Simulation summary

gas-phase reaction SiMe3(NEt2) → SiMe3 + NEt2 by a collision-limit estimate on ωB97M(2)//PBE0-D3(BJ) (remark: not checked against measurements) => log10 of the upper-bound first-order rate constant (s⁻¹) in the high-pressure limit at 200 °C -24.4, log10 of the upper-bound first-order rate constant (s⁻¹) in the high-pressure limit at 300 °C -16.7, log10 of the upper-bound first-order rate constant (s⁻¹) in the high-pressure limit at 400 °C -11.3
gas-phase reaction Ir(acac)(chd) → Ir(chd) + acac, acac: acetylacetonato, chd: 1,3-cyclohexadiene by a collision-limit estimate on ωB97M-V//PBE0-D3(BJ) (remark: not checked against measurements) => log10 of the upper-bound first-order rate constant (s⁻¹) in the high-pressure limit at 200 °C -33.7, log10 of the upper-bound first-order rate constant (s⁻¹) in the high-pressure limit at 300 °C -24.1, log10 of the upper-bound first-order rate constant (s⁻¹) in the high-pressure limit at 400 °C -17.3
the gas-phase reaction SnMe3(OCH2CF3) → SnMe3 + OCH2CF3 by a collision-limit estimate on ωB97M-V//PBE0-D3(BJ) (remark: not checked against measurements) => log10 of the upper-bound first-order rate constant (s⁻¹) in the high-pressure limit at 200 °C -20.7, log10 of the upper-bound first-order rate constant (s⁻¹) in the high-pressure limit at 300 °C -13.6, log10 of the upper-bound first-order rate constant (s⁻¹) in the high-pressure limit at 400 °C -8.7
gas-phase reaction Mg(iBu)2 → Mg(iBu) + iBu by a collision-limit estimate on ωB97M(2)//PBE0-D3(BJ) (remark: not checked against measurements) => log10 of the upper-bound first-order rate constant (s⁻¹) in the high-pressure limit at 200 °C -7.5, log10 of the upper-bound first-order rate constant (s⁻¹) in the high-pressure limit at 300 °C -2.6, log10 of the upper-bound first-order rate constant (s⁻¹) in the high-pressure limit at 400 °C 0.8
gas-phase reaction SiEt2 → SiEt + Et by a collision-limit estimate on r2SCAN-D4//PBE0-D3(BJ) (remark: not checked against measurements) => log10 of the upper-bound first-order rate constant (s⁻¹) in the high-pressure limit at 200 °C -9.8, log10 of the upper-bound first-order rate constant (s⁻¹) in the high-pressure limit at 300 °C -4.6, log10 of the upper-bound first-order rate constant (s⁻¹) in the high-pressure limit at 400 °C -1.0
gas-phase reaction Zr(SiH3)4 → Zr(SiH3)3 + SiH3 by a collision-limit estimate on ωB97M(2)//PBE0-D3(BJ) (remark: not checked against measurements) => log10 of the upper-bound first-order rate constant (s⁻¹) in the high-pressure limit at 200 °C -7.1, log10 of the upper-bound first-order rate constant (s⁻¹) in the high-pressure limit at 300 °C -2.7, log10 of the upper-bound first-order rate constant (s⁻¹) in the high-pressure limit at 400 °C 0.3
gas-phase reaction TaH2 → TaH + H by a collision-limit estimate on r2SCAN-D4//PBE0-D3(BJ) (remark: not checked against measurements; spin-orbit coupling is treated only roughly; a ground state's spin is unsure) => log10 of the upper-bound first-order rate constant (s⁻¹) in the high-pressure limit at 200 °C -19.0, log10 of the upper-bound first-order rate constant (s⁻¹) in the high-pressure limit at 300 °C -13.1, log10 of the upper-bound first-order rate constant (s⁻¹) in the high-pressure limit at 400 °C -8.9
gas-phase reaction Al(nPr)Cl2 → AlCl2 + nPr by a collision-limit estimate on CCSD(T)//PBE0-D3(BJ) (remark: not checked against measurements) => log10 of the upper-bound first-order rate constant (s⁻¹) in the high-pressure limit at 200 °C -17.3, log10 of the upper-bound first-order rate constant (s⁻¹) in the high-pressure limit at 300 °C -10.9, log10 of the upper-bound first-order rate constant (s⁻¹) in the high-pressure limit at 400 °C -6.4
gas-phase reaction B(iBu)Cl2 → BCl2 + iBu by a collision-limit estimate on ωB97M-V//PBE0-D3(BJ) (remark: not checked against measurements) => log10 of the upper-bound first-order rate constant (s⁻¹) in the high-pressure limit at 200 °C -29.0, log10 of the upper-bound first-order rate constant (s⁻¹) in the high-pressure limit at 300 °C -20.4, log10 of the upper-bound first-order rate constant (s⁻¹) in the high-pressure limit at 400 °C -14.4
gas-phase reaction WCl5(SMe) → WCl5 + SMe by a collision-limit estimate on CCSD(T)//PBE0-D3(BJ) (remark: not checked against measurements; spin-orbit coupling is treated only roughly) => log10 of the upper-bound first-order rate constant (s⁻¹) in the high-pressure limit at 200 °C 2.8, log10 of the upper-bound first-order rate constant (s⁻¹) in the high-pressure limit at 300 °C 5.5, log10 of the upper-bound first-order rate constant (s⁻¹) in the high-pressure limit at 400 °C 7.4
the gas-phase reaction InH2(NH2) → InH2 + NH2 by a collision-limit estimate on ωB97M-V//PBE0-D3(BJ) (remark: not checked against measurements) => log10 of the upper-bound first-order rate constant (s⁻¹) in the high-pressure limit at 200 °C -18.4, log10 of the upper-bound first-order rate constant (s⁻¹) in the high-pressure limit at 300 °C -12.2, log10 of the upper-bound first-order rate constant (s⁻¹) in the high-pressure limit at 400 °C -7.8
gas-phase reaction InCl2(NSi2H6) → InCl2 + NSi2H6, NSi2H6: disilylamido by a collision-limit estimate on r2SCAN-D4//PBE0-D3(BJ) (remark: not checked against measurements) => log10 of the upper-bound first-order rate constant (s⁻¹) in the high-pressure limit at 200 °C -11.8, log10 of the upper-bound first-order rate constant (s⁻¹) in the high-pressure limit at 300 °C -6.3, log10 of the upper-bound first-order rate constant (s⁻¹) in the high-pressure limit at 400 °C -2.5
gas-phase reaction ZnEtCl → ZnEt + Cl by a collision-limit estimate on ωB97M(2)//PBE0-D3(BJ) (remark: not checked against measurements) => log10 of the upper-bound first-order rate constant (s⁻¹) in the high-pressure limit at 200 °C -33.1, log10 of the upper-bound first-order rate constant (s⁻¹) in the high-pressure limit at 300 °C -24.4, log10 of the upper-bound first-order rate constant (s⁻¹) in the high-pressure limit at 400 °C -18.2
gas-phase reaction SiH3F → SiH3 + F by a collision-limit estimate on PBE0-D3(BJ) (remark: not checked against measurements) => log10 of the upper-bound first-order rate constant (s⁻¹) in the high-pressure limit at 200 °C -49.1, log10 of the upper-bound first-order rate constant (s⁻¹) in the high-pressure limit at 300 °C -37.5, log10 of the upper-bound first-order rate constant (s⁻¹) in the high-pressure limit at 400 °C -29.3
the gas-phase reaction Ti(NMe2)3(iPr-amd) → Ti(NMe2)3 + iPr-amd, iPr-amd: N,N'-diisopropylacetamidinato by a collision-limit estimate on ωB97M(2)//PBE0-D3(BJ) (remark: not checked against measurements) => log10 of the upper-bound first-order rate constant (s⁻¹) in the high-pressure limit at 200 °C -22.4, log10 of the upper-bound first-order rate constant (s⁻¹) in the high-pressure limit at 300 °C -14.7, log10 of the upper-bound first-order rate constant (s⁻¹) in the high-pressure limit at 400 °C -9.4
gas-phase reaction Co(iPr-amd)3 → Co(iPr-amd)2 + iPr-amd, iPr-amd: N,N'-diisopropylacetamidinato by a collision-limit estimate on r2SCAN-D4//PBE0-D3(BJ) (remark: not checked against measurements; the functionals disagree widely) => log10 of the upper-bound first-order rate constant (s⁻¹) in the high-pressure limit at 200 °C 4.5, log10 of the upper-bound first-order rate constant (s⁻¹) in the high-pressure limit at 300 °C 7.9, log10 of the upper-bound first-order rate constant (s⁻¹) in the high-pressure limit at 400 °C 10.3
gas-phase reaction Si(NCO)(OMe)3 → Si(OMe)3 + NCO by a collision-limit estimate on PBE0-D3(BJ) (remark: not checked against measurements) => log10 of the upper-bound first-order rate constant (s⁻¹) in the high-pressure limit at 200 °C -39.4, log10 of the upper-bound first-order rate constant (s⁻¹) in the high-pressure limit at 300 °C -29.3, log10 of the upper-bound first-order rate constant (s⁻¹) in the high-pressure limit at 400 °C -22.2
gas-phase reaction Rh(hfac)(chd) → Rh(hfac) + chd, chd: 1,3-cyclohexadiene, hfac: hexafluoroacetylacetonato by a collision-limit estimate on r2SCAN-D4//PBE0-D3(BJ) (remark: not checked against measurements; a ground state's spin is unsure) => log10 of the upper-bound first-order rate constant (s⁻¹) in the high-pressure limit at 200 °C -17.1, log10 of the upper-bound first-order rate constant (s⁻¹) in the high-pressure limit at 300 °C -10.4, log10 of the upper-bound first-order rate constant (s⁻¹) in the high-pressure limit at 400 °C -5.8
the gas-phase reaction Pb(OH) → Pb + OH by a collision-limit estimate on ωB97M-V//PBE0-D3(BJ) (remark: not checked against measurements; spin-orbit coupling is treated only roughly) => log10 of the upper-bound first-order rate constant (s⁻¹) in the high-pressure limit at 200 °C -14.7, log10 of the upper-bound first-order rate constant (s⁻¹) in the high-pressure limit at 300 °C -9.6, log10 of the upper-bound first-order rate constant (s⁻¹) in the high-pressure limit at 400 °C -6.0
gas-phase reaction [BH2Br]2 → 2 BH2Br by a collision-limit estimate on ωB97M-V//PBE0-D3(BJ) (remark: not checked against measurements) => log10 of the upper-bound first-order rate constant (s⁻¹) in the high-pressure limit at 200 °C 8.3, log10 of the upper-bound first-order rate constant (s⁻¹) in the high-pressure limit at 300 °C 10.1, log10 of the upper-bound first-order rate constant (s⁻¹) in the high-pressure limit at 400 °C 11.3
gas-phase reaction AlMe2(dmp) → AlMe2 + dmp, dmp: 3-dimethylaminopropyl by a collision-limit estimate on ωB97M(2)//PBE0-D3(BJ) (remark: not checked against measurements) => log10 of the upper-bound first-order rate constant (s⁻¹) in the high-pressure limit at 200 °C -27.1, log10 of the upper-bound first-order rate constant (s⁻¹) in the high-pressure limit at 300 °C -18.7, log10 of the upper-bound first-order rate constant (s⁻¹) in the high-pressure limit at 400 °C -12.9
gas-phase reaction Cu(dmamp) → Cu + dmamp, dmamp: 1-dimethylamino-2-methyl-2-propoxo by a collision-limit estimate on r2SCAN-D4//PBE0-D3(BJ) (remark: not checked against measurements) => log10 of the upper-bound first-order rate constant (s⁻¹) in the high-pressure limit at 200 °C -13.4, log10 of the upper-bound first-order rate constant (s⁻¹) in the high-pressure limit at 300 °C -8.0, log10 of the upper-bound first-order rate constant (s⁻¹) in the high-pressure limit at 400 °C -4.2
gas-phase reaction GaMe3(OH2) → GaMe3 + H2O by a collision-limit estimate on CCSD(T)//PBE0-D3(BJ) (remark: not checked against measurements; at the collision or kT/h limit) => log10 of the upper-bound first-order rate constant (s⁻¹) in the high-pressure limit at 400 °C 13.1
gas-phase reaction WCl5(OiPr) → WCl5 + OiPr by a collision-limit estimate on CCSD(T)//PBE0-D3(BJ) (remark: not checked against measurements; spin-orbit coupling is treated only roughly) => log10 of the upper-bound first-order rate constant (s⁻¹) in the high-pressure limit at 200 °C -13.1, log10 of the upper-bound first-order rate constant (s⁻¹) in the high-pressure limit at 300 °C -7.5, log10 of the upper-bound first-order rate constant (s⁻¹) in the high-pressure limit at 400 °C -3.5